First-principles data

- Si44N62H26 supercell representing amorphous SiN:H with 20 at% H, one Xe atom, lowest-energy interstitial site of one cell, centre 2.13 Å from the nearest pristine host atom, shortest contact with the host Xe···H 2.40 Å: r²SCAN+rVV10 (remark: not checked against measurements; the glass is a bond-switching model) incorporation energy E_inc (free-gas reference, negative means bound) 1.34 eV, zero-point correction to the dissolution energy 0.02 eV
- Ti-doped polar orthorhombic Hf0.5Zr0.5O2 (Pca2₁) with Ti on 6.25% of cation sites, (001) film with εxx = εyy = -1% in the film plane, one Hf15Zr15Ti2O64 SQS supercell, all polar units switched together via the tetragonal phase: r²SCAN (remark: the same calculation in r2SCAN+rVV10 missed its lab check; real films switch at far lower fields) theoretical intrinsic coercivity from the steepest slope of the polarization-reversal path, forward 12.3 MV/cm, intrinsic coercive field from the maximum slope of the switching path, backward 22.6 MV/cm
- Al3Zr (zirconium trialuminide) [Pm-3m], Zr_i, interstitial void site, not a split interstitial, lowest-energy configuration found: RPBE + dilute-defect thermodynamics with r²SCAN vibrations (remark: not checked against measurements) log10 of the equilibrium defect concentration per lattice site at 400 °C in the stoichiometric crystal -22.3, log10 of the equilibrium defect site fraction (per lattice site) at 400 °C, 0.2 at.% Al excess -24.4, log10 of the equilibrium defect site fraction (per lattice site) at 400 °C, 0.2 at.% Zr excess -20.3
- amorphous InGaZnO4 with 6.9 OH per nm², surface Ga atom (bonded to 4 O, and to N of the adsorbate; 1.0 Å below the adsorbate-free surface's top heavy atom) beside the adsorbed product of the step O-H* + Hf(NMe2)4 → O-Hf(NMe2)3* + HNMe2, coverage 0.86 per nm²: HSE06 ΔSCF on r²SCAN+rVV10 geometries (remark: its lab check passed, but had no case like this; one small patch, and a learned potential made the glass; the surface is metastable, as it has a lower form; the product may have lower forms) XPS chemical shift of Ga 2p3/2 from the substrate component 0.17 eV
- amorphous SiO2 with 4.1 OH per nm², reaction O-H* + WF6 → O-WF5* + HF at a full inhibitor layer of (dimethylamino)trimethylsilane (bound by SiMe3(NMe2) + H* → SiC3H9* + C2H7N; 2.8 per nm²), less one molecule per cell,, 1.45 nm² cell, gas at 10 Pa: transition-state theory on ωB97M-V//r²SCAN+rVV10 (remark: not checked against measurements; one patch of a glass that a learned potential made; the slab has a lower form; with estimated vibrations) kB T² d ln k/dT for the reaction from the adsorbed state at 400 °C 0.97 eV, lg(k/s⁻¹) for the reaction starting from the adsorbed state, 400 °C 4.3, common logarithm of the rate coefficient for the reverse process (per second) at 400 °C 9.1, log10 of the reaction probability per surface collision at 400 °C -9.4
- 4H-SiC [P63mc], vanadium (V, which isn't a vacancy) on Si's site, on the quasi-cubic site of Si, net spin 1 μB at charge 0 and 2 μB at charge -1: r²SCAN (remark: such barriers missed their lab check, and real ones can be far lower) classical thermal barrier for electron capture from the 1D configuration-coordinate model, starting charge state 0 0.23 eV, activation barrier for capture of an electron at charge 0, Marcus model 0.21 eV, classical barrier for hole capture at charge state -1 (configuration-coordinate diagram) 1.65 eV, Marcus-theory energy barrier to hole capture, initial charge -1 1.55 eV
- the reaction TiNBr3* → TiBr3* + N* on N/Ti-terminated TiN(100): rev-vdW-DF2 (remark: the saddle has no imaginary mode on a rigid slab) dTS(Ti-N), breaking bond 2.89 Å, Bader charge on the adsorbate in the transition state (net) -1.07 e, ZPE correction to Ea,fwd -0.02 eV
- ZrP [Fm-3m]: r²SCAN (remark: not checked against measurements) ρ₀λ product (constant mean free path approximation) 9.50 ×10⁻¹⁶ Ω m²
- CoCl2(10-14), reaction Co* + 2 Cl* + HCOOH(g) → Co vacancy + CoCl(HCOO)(g) + HCl(g) at a top Co atom (originally bonded to 5 Cl), 1.49 nm² cell: rev-vdW-DF2//r²SCAN+rVV10 (remark: r2SCAN+rVV10 missed its lab check on which materials etch) overall reaction energy per atom removed 2.45 eV
- amorphous Ga-Zn oxide (Ga:Zn = 1:1), Zn atom (with a share of the trapped electrons; neighbours O at 2.00, 2.01 and 2.06 Å; nearest metal Ga at 2.56 Å; 1.79 Å from the defect) at an O vacancy (charge 0; the missing O was bonded to 1 Ga and 3 Zn; nearest metals Zn at 1.5 Å, Ga at 1.7 Å, Zn at 1.8 Å, Zn at 2.5 Å and Ga at 3.3 Å): r²SCAN (remark: not checked against measurements; a learned potential made the glass; with the core hole its sign may differ) initial-state Zn 1s core-level shift (CLS) from the mean Zn binding energy in the defect-free film 0.98 eV, initial-state contribution to the Zn 1s binding energy shift, referenced to the same atom with no defect present 0.65 eV
- Al7BN8 [Cm], Hf_Al, atomically ordered alloy, substitution at the 4b Wyckoff site, 4 neighbouring N atoms, average site–N distance 1.90 Å: HSE06 Hf–N nearest-neighbour bond length for charge +1 1.99 Å, off-centre displacement of the Hf atom at charge +1 0.10 Å, Hf–N nearest-neighbour bond length for charge 0 2.04 Å, off-centre displacement of the Hf atom at charge 0 0.14 Å, Hf–N nearest-neighbour bond length for charge -1 2.05 Å, off-centre displacement of the Hf atom at charge -1 0.16 Å
- gaseous TeI4, name: tellurium tetraiodide: binary-encounter-Bethe (BEB) theory on Hartree-Fock orbitals with an ωB97M-V threshold (remark: not checked against measurements) peak total electron-impact ionisation cross-section 25.5 Å², electron energy at which the ionization cross section peaks 53 eV
- the gas-phase reaction Zr(OEt)4 + H2S → Zr(OEt)3(SH) + EtOH: transition-state theory on PBE0-D3(BJ) (remark: not checked against measurements; the saddle lies below the separated products; the barrier from the reactants' complex may be much higher) log10 of the pseudo-first-order rate constant in s⁻¹ at 100 Pa of co-reactant and 200 °C 1.7, log10 of the pseudo-first-order rate constant in s⁻¹ at 100 Pa of co-reactant and 300 °C 1.8, log10 of the pseudo-first-order rate constant in s⁻¹ at 100 Pa of co-reactant and 400 °C 1.9
- β-Si3N4(10-10) (clean surface), etch step *NH + HBr(g) → Br (on 1 Si) + *NH-H (HBr splitting its H-Br bond; once the site has reacted with 1 HBr), cell area 1.32 nm²: RPBE//r²SCAN+rVV10 (remark: not checked against measurements; other bonds change too) ΔE (separated reactants → product) -3.49 eV
- *SiFI2 → *SiI2 + *F on t-MoSi2(112) (tetragonal phase, Si-terminated): harmonic transition-state theory on r²SCAN+rVV10//rev-vdW-DF2 (remark: the same calculation in rev-vdW-DF2 missed its lab check on barriers; only an estimate, as no saddle converged) log10 of the forward rate constant in s⁻¹ at 200 °C 7.1, log10 of the forward rate constant in s⁻¹ at 300 °C 8.0, log10 of the forward rate constant in s⁻¹ at 400 °C 8.7
- amorphous In-Ga-Zn oxide (In:Ga:Zn = 5:1:6), O atom (bonded to 2 In and 1 Ga; 2.29 Å from the defect) at interstitial H (charge -1; as a hydroxyl; nearest metals In at 2.6 Å, In at 2.7 Å, In at 2.7 Å, Zn at 2.8 Å and Ga at 2.9 Å): r²SCAN (remark: such values missed their lab check; a learned potential made the glass; metals trap two of the electrons, and in HSE06 such forms are almost never as stable as charge +1; includes a lasting rearrangement of the glass; the sign means little, as η is near 1) ¹⁷O quadrupole coupling C_Q (eQV_zz/h) -5.04 MHz, quadrupole asymmetry parameter η 0.98
- CHC(C)OH adsorbed on Cu(111): rev-vdW-DF2 shortest interfacial C–Cu bond, adsorbate C to surface Cu 1.90 Å, longest intra-adsorbate C-C bond length 1.43 Å, internal C-H bond length of the adsorbate 1.10 Å, internal C-O bond length of the adsorbate 1.36 Å, internal O-H bond length of the adsorbate 0.98 Å
- gas-phase oxidative-addition intermediate (reactants Ir(CH2CHCH2)(CO)2 + H2, product IrH2(CH2CHCH2)(CO)2), singlet, with both the reactant and the product bonds: PW6B95-D3(BJ)//ωB97X-D3(BJ) (remark: not checked against measurements) H_rel (298 K, separated reactants as zero) 33.8 kJ mol⁻¹
- body-centred cubic molybdenum (100) surface carrying one silicon adatom per surface cell, in-plane cell area 159 Å²: r²SCAN (remark: not checked against measurements; the bare face reconstructs in this cell) fraction of reflected electrons with conserved in-plane wavevector 0.72, proportion of electrons scattered into another band on reflection 0.42
- gaseous Mo(C2Me2)(CO)3, name: (2-butyne)tricarbonylmolybdenum: ωB97M-V//ωB97X-D3(BJ) (remark: not checked against measurements) electron affinity (adiabatic) 1.68 eV
- C on S's site beside a vacancy of S across the layer in free-standing monolayer 2H-MoS2: HSE06 (remark: a lower bound, as the guest's own compounds aren't counted; not checked against measurements) neutral formation energy, Mo-rich, with C from graphite 2.65 eV, neutral formation energy, S-rich, with C from graphite 5.57 eV
- bare Si(001)-(2×1) surface, biaxial strain +1.5%, reaction Ge (second layer) + Si (top layer) → Ge (top layer) + Si (second layer) (direct exchange between the top two layers; the two bonded atoms swap places directly, with no adatom or vacancy to help), 2.44 nm² supercell: transition-state theory on rev-vdW-DF2//r²SCAN+rVV10 (remark: not checked against measurements; a bare dimer is flat rather than buckled in some state; a higher saddle may lie on the way; its electronic state is in doubt; on this stretched face a flat dimer may be lower) log10 k (k in s⁻¹) at 400 °C 1.7, log10 k (k in s⁻¹) at 600 °C 4.4, log10 k (k in s⁻¹) at 800 °C 6.1, log10 k (k in s⁻¹) at 1000 °C 7.3
- the gas-phase dissociation OsMe3 → OsMe2 + CH3: ωB97M-V//ωB97X-D3(BJ) (remark: not checked against measurements) dissociation energy at 0 K 2.60 eV
- tetragonal ZrO2:Ge (P42/nmc, Ge at 6.25% of cations), Zr30Ge2O64 SQS supercell, one configuration, matched to the polar phase's (111) plane at +2% biaxial strain, own lowest-energy orientation: LDA (remark: the same calculation in r2SCAN+rVV10 missed its lab check) mean strain-clamped static permittivity, electronic plus ionic 39.2, static permittivity normal to the film at fixed strain, with its fourfold axis at about 55° to the film's normal 29.3, smallest principal static relative permittivity, strain-clamped 20.4, intermediate principal component of the static permittivity tensor (clamped) 36.4, maximum principal value of the clamped static dielectric tensor (constant strain) 60.8